Calculated properties

[LAK on r2SCAN geometries] InGaZnO4 (R3m) doped with thallium to 7.7×10²⁰ atoms/cm³ (6.25% of the zinc sites), crystal with Ga and Zn in separate layers, periodic array of neutral dopants, at the undoped r2SCAN lattice, no spin-orbit coupling (remark: the same calculation in HSE06 missed its lab check; the Fermi level is uncertain): Fermi level above the valence band edge = 2.654 eV, rise of the absorption edge = 0.684 eV
[HSE06 on r2SCAN geometries] GaP (F-43m) with Se on 3.12% of the P sites (7.7×10²⁰ cm⁻³), periodic array of neutral dopants, at the undoped r2SCAN lattice, no spin-orbit coupling (remark: this method missed its lab check; the sampled k-points may miss some valleys): Fermi level above the valence band edge = 2.468 eV, optical effective mass of the electrons = 0.406 m_e, unscreened plasma energy = 1.62 eV
[TASK on r2SCAN geometries] MgZnO2 (Pmc21) with F replacing 6.25% of the O atoms, i.e. 2.6×10²¹ F atoms per cm³, ordered alloy, periodic array of neutral dopants, site beside 2 Mg and 2 Zn, at the undoped r2SCAN lattice, site symmetry m, no spin-orbit coupling (remark: the same calculation in HSE06 missed its lab check; another form is close in energy, and other methods may prefer it): Fermi level above the valence band edge = 5.014 eV, rise of the absorption edge = 1.262 eV, optical effective mass of the electrons = 0.603 m_e, unscreened plasma energy = 2.46 eV
[LAK on r2SCAN geometries] Br-substituted In2O3 (Ia-3, 1.04% of O atoms replaced, dopant density 4.8×10²⁰ cm⁻³), periodic array of neutral dopants, at the undoped r2SCAN lattice, no spin-orbit coupling (remark: the same calculation in HSE06 missed its lab check): Fermi level above the valence band edge = 2.741 eV, rise of the absorption edge = 0.832 eV, optical effective mass of the electrons = 0.336 m_e, unscreened plasma energy = 1.40 eV